UPt3Rb2S6 (Fmmm, #69) by r²SCAN shifted to the HSE06 gap => refractive index na at 589 nm 2.74, index of refraction along b at a wavelength of 589 nm 2.35, refractive index along the c axis at 589 nm 2.77
MoSe6ICl6 (P-1, #2) by r²SCAN+U+rVV10 => convex hull distance ΔE_hull 47 meV per atom, theoretical density 3.94 g/cm3, DFT+SOC formation energy -0.451 eV/atom
K2C2O4 (Pbam, #55) by GW (G0W0@r²SCAN) => computed band-gap energy 6.69 eV
Pu2CuSrN4 (Cmcm, #63) by DFT (r2SCAN) => computed band-gap energy 0.00 eV